DFT results

- surface reaction CH3OH(ads) + Br(ads) → CH3O(ads) + HBr(ads) on Mo(111): optB88-vdW//rev-vdW-DF2 (remark: the same calculation in rev-vdW-DF2 missed its lab check) activation barrier with respect to the separately adsorbed reactants 1.46 eV
- surface reaction CHC(ads) + O(ads) → C2(ads) + OH(ads) on Ru(10-11): r²SCAN+rVV10//rev-vdW-DF2 (remark: the same calculation in rev-vdW-DF2 missed its lab check) activation barrier with respect to the separately adsorbed reactants 1.67 eV